hexagonal Mg6HgCd2 in P-62m by DFT-r2SCAN → ħω_p 5.45 eV, rms electron group velocity at E_F 9.32 ×10⁵ m/s, resistivity–mean free path product (ρλ) 16.6 ×10⁻¹⁶ Ω m², min. plasma freq. 5.24 eV, plasma frequency along the direction where it is highest 5.85 eV, electrical resistivity times electron mean free path (ρ·λ) for transport along the best axis 15.1 ×10⁻¹⁶ Ω m²
orthorhombic CuAg9 in Pmmm by DFT-r2SCAN → ħω_p 8.67 eV, rms electron group velocity at E_F 13.6 ×10⁵ m/s, resistivity–mean free path product (ρλ) 9.20 ×10⁻¹⁶ Ω m², min. plasma freq. 8.41 eV, plasma frequency along the direction where it is highest 8.87 eV, electrical resistivity times electron mean free path (ρ·λ) for transport along the best axis 8.89 ×10⁻¹⁶ Ω m²
tetragonal Ca2Rh3PdSb4 in P-4m2 by DFT-r2SCAN → ħω_p 4.24 eV, rms electron group velocity at E_F 5.32 ×10⁵ m/s, resistivity–mean free path product (ρλ) 15.5 ×10⁻¹⁶ Ω m², min. plasma freq. 2.99 eV, plasma frequency along the direction where it is highest 4.74 eV, electrical resistivity times electron mean free path (ρ·λ) for transport along the best axis 12.1 ×10⁻¹⁶ Ω m²
Rh2Pd2Pt in Cmcm by DFT-r2SCAN → ħω_p 5.60 eV, rms electron group velocity at E_F 3.44 ×10⁵ m/s, resistivity–mean free path product (ρλ) 6.25 ×10⁻¹⁶ Ω m², min. plasma freq. 4.57 eV, plasma frequency along the direction where it is highest 6.25 eV, electrical resistivity times electron mean free path (ρ·λ) for transport along the best axis 5.13 ×10⁻¹⁶ Ω m²
orthorhombic Sc11Pt4Au9 in Cmmm by DFT-r2SCAN → ħω_p 4.01 eV, rms electron group velocity at E_F 4.33 ×10⁵ m/s, resistivity–mean free path product (ρλ) 14.3 ×10⁻¹⁶ Ω m², min. plasma freq. 3.34 eV, plasma frequency along the direction where it is highest 4.92 eV, electrical resistivity times electron mean free path (ρ·λ) for transport along the best axis 10.3 ×10⁻¹⁶ Ω m²
Sc3Ni2Ir in P4/mmm by DFT-r2SCAN → ħω_p 5.28 eV, rms electron group velocity at E_F 5.67 ×10⁵ m/s, resistivity–mean free path product (ρλ) 10.6 ×10⁻¹⁶ Ω m², min. plasma freq. 4.71 eV, plasma frequency along the direction where it is highest 6.26 eV, electrical resistivity times electron mean free path (ρ·λ) for transport along the best axis 8.22 ×10⁻¹⁶ Ω m²
monoclinic Sc6AsP2S3 in C2/m by DFT-r2SCAN → ħω_p 4.44 eV, rms electron group velocity at E_F 6.18 ×10⁵ m/s, resistivity–mean free path product (ρλ) 16.2 ×10⁻¹⁶ Ω m², min. plasma freq. 3.99 eV, plasma frequency along the direction where it is highest 4.78 eV, electrical resistivity times electron mean free path (ρ·λ) for transport along the best axis 14.3 ×10⁻¹⁶ Ω m²
trigonal ScPd2AgGa2 in P-3m1 by DFT-r2SCAN → ħω_p 5.73 eV, rms electron group velocity at E_F 6.98 ×10⁵ m/s, resistivity–mean free path product (ρλ) 10.9 ×10⁻¹⁶ Ω m², min. plasma freq. 4.99 eV, plasma frequency along the direction where it is highest 6.06 eV, electrical resistivity times electron mean free path (ρ·λ) for transport along the best axis 9.83 ×10⁻¹⁶ Ω m²
tetragonal Y2ScAg2 in P4/mbm by DFT-r2SCAN → ħω_p 2.52 eV, rms electron group velocity at E_F 2.56 ×10⁵ m/s, resistivity–mean free path product (ρλ) 21.3 ×10⁻¹⁶ Ω m², min. plasma freq. 2.29 eV, plasma frequency along the direction where it is highest 2.93 eV, electrical resistivity times electron mean free path (ρ·λ) for transport along the best axis 16.7 ×10⁻¹⁶ Ω m²
trigonal AgGa7Al3 in P3m1 by DFT-r2SCAN → ħω_p 5.93 eV, rms electron group velocity at E_F 8.87 ×10⁵ m/s, resistivity–mean free path product (ρλ) 13.6 ×10⁻¹⁶ Ω m², min. plasma freq. 5.14 eV, plasma frequency along the direction where it is highest 6.29 eV, electrical resistivity times electron mean free path (ρ·λ) for transport along the best axis 12.0 ×10⁻¹⁶ Ω m²
tetragonal Zr2Nb2Ru in I4/mmm by DFT-r2SCAN → ħω_p 4.65 eV, rms electron group velocity at E_F 4.09 ×10⁵ m/s, resistivity–mean free path product (ρλ) 9.87 ×10⁻¹⁶ Ω m², min. plasma freq. 2.53 eV, plasma frequency along the direction where it is highest 5.40 eV, electrical resistivity times electron mean free path (ρ·λ) for transport along the best axis 7.44 ×10⁻¹⁶ Ω m²
orthorhombic Yb3Ni in Pnma by DFT-r2SCAN → ħω_p 1.61 eV, rms electron group velocity at E_F 1.79 ×10⁵ m/s, resistivity–mean free path product (ρλ) 36.6 ×10⁻¹⁶ Ω m², min. plasma freq. 1.32 eV, plasma frequency along the direction where it is highest 1.84 eV, electrical resistivity times electron mean free path (ρ·λ) for transport along the best axis 29.9 ×10⁻¹⁶ Ω m²
triclinic Pd2Cu8Zn in P-1 by DFT-r2SCAN → ħω_p 7.13 eV, rms electron group velocity at E_F 8.98 ×10⁵ m/s, resistivity–mean free path product (ρλ) 8.92 ×10⁻¹⁶ Ω m², min. plasma freq. 6.75 eV, plasma frequency along the direction where it is highest 7.50 eV, electrical resistivity times electron mean free path (ρ·λ) for transport along the best axis 8.21 ×10⁻¹⁶ Ω m²
tetragonal HfNi2ZnAl4 in I4/mmm by DFT-r2SCAN → ħω_p 4.63 eV, rms electron group velocity at E_F 5.59 ×10⁵ m/s, resistivity–mean free path product (ρλ) 13.2 ×10⁻¹⁶ Ω m², min. plasma freq. 3.69 eV, plasma frequency along the direction where it is highest 5.04 eV, electrical resistivity times electron mean free path (ρ·λ) for transport along the best axis 10.9 ×10⁻¹⁶ Ω m²
orthorhombic Ca7Pd2Au2 in Imm2 by DFT-r2SCAN → ħω_p 3.06 eV, rms electron group velocity at E_F 4.74 ×10⁵ m/s, resistivity–mean free path product (ρλ) 25.9 ×10⁻¹⁶ Ω m², min. plasma freq. 2.87 eV, plasma frequency along the direction where it is highest 3.32 eV, electrical resistivity times electron mean free path (ρ·λ) for transport along the best axis 23.3 ×10⁻¹⁶ Ω m²
tetragonal MgMn2RuC in P4/mmm by DFT-r2SCAN → ħω_p 3.49 eV, rms electron group velocity at E_F 4.37 ×10⁵ m/s, resistivity–mean free path product (ρλ) 18.7 ×10⁻¹⁶ Ω m², min. plasma freq. 3.25 eV, plasma frequency along the direction where it is highest 3.60 eV, electrical resistivity times electron mean free path (ρ·λ) for transport along the best axis 17.6 ×10⁻¹⁶ Ω m²
monoclinic Pd8AgGa2 in C2/m by DFT-r2SCAN → ħω_p 5.05 eV, rms electron group velocity at E_F 5.93 ×10⁵ m/s, resistivity–mean free path product (ρλ) 12.0 ×10⁻¹⁶ Ω m², min. plasma freq. 4.40 eV, plasma frequency along the direction where it is highest 5.84 eV, electrical resistivity times electron mean free path (ρ·λ) for transport along the best axis 8.46 ×10⁻¹⁶ Ω m²
hexagonal Mg2RuAl3 in P6_3/mmc by DFT-r2SCAN → ħω_p 4.55 eV, rms electron group velocity at E_F 4.73 ×10⁵ m/s, resistivity–mean free path product (ρλ) 12.4 ×10⁻¹⁶ Ω m², min. plasma freq. 3.55 eV, plasma frequency along the direction where it is highest 6.09 eV, electrical resistivity times electron mean free path (ρ·λ) for transport along the best axis 7.74 ×10⁻¹⁶ Ω m²
orthorhombic BaMnN3 in Cmcm by DFT-r2SCAN → ħω_p 1.00 eV, rms electron group velocity at E_F 1.98 ×10⁵ m/s, resistivity–mean free path product (ρλ) 112 ×10⁻¹⁶ Ω m², min. plasma freq. 0.31 eV, plasma frequency along the direction where it is highest 1.54 eV, electrical resistivity times electron mean free path (ρ·λ) for transport along the best axis 51.0 ×10⁻¹⁶ Ω m²
ScNi4Ge2 in P42/mnm by DFT-r2SCAN → ħω_p 3.21 eV, rms electron group velocity at E_F 2.40 ×10⁵ m/s, resistivity–mean free path product (ρλ) 13.0 ×10⁻¹⁶ Ω m², min. plasma freq. 2.76 eV, plasma frequency along the direction where it is highest 3.97 eV, electrical resistivity times electron mean free path (ρ·λ) for transport along the best axis 9.69 ×10⁻¹⁶ Ω m²
Sr2Pt4CuP3 in P-4m2 by DFT-r2SCAN → ħω_p 4.17 eV, rms electron group velocity at E_F 5.50 ×10⁵ m/s, resistivity–mean free path product (ρλ) 15.9 ×10⁻¹⁶ Ω m², min. plasma freq. 2.98 eV, plasma frequency along the direction where it is highest 4.66 eV, electrical resistivity times electron mean free path (ρ·λ) for transport along the best axis 12.7 ×10⁻¹⁶ Ω m²
orthorhombic La3Y3Si4 in Amm2 by DFT-r2SCAN → ħω_p 2.04 eV, rms electron group velocity at E_F 2.40 ×10⁵ m/s, resistivity–mean free path product (ρλ) 30.9 ×10⁻¹⁶ Ω m², min. plasma freq. 1.78 eV, plasma frequency along the direction where it is highest 2.35 eV, electrical resistivity times electron mean free path (ρ·λ) for transport along the best axis 23.8 ×10⁻¹⁶ Ω m²
Zr2CoIr in Amm2 by DFT-r2SCAN → ħω_p 3.63 eV, rms electron group velocity at E_F 3.61 ×10⁵ m/s, resistivity–mean free path product (ρλ) 14.4 ×10⁻¹⁶ Ω m², min. plasma freq. 2.61 eV, plasma frequency along the direction where it is highest 4.09 eV, electrical resistivity times electron mean free path (ρ·λ) for transport along the best axis 11.4 ×10⁻¹⁶ Ω m²
rhombohedral BaNiPdGa in R3m by DFT-r2SCAN → ħω_p 4.24 eV, rms electron group velocity at E_F 5.17 ×10⁵ m/s, resistivity–mean free path product (ρλ) 15.6 ×10⁻¹⁶ Ω m², min. plasma freq. 1.96 eV, plasma frequency along the direction where it is highest 5.01 eV, electrical resistivity times electron mean free path (ρ·λ) for transport along the best axis 11.5 ×10⁻¹⁶ Ω m²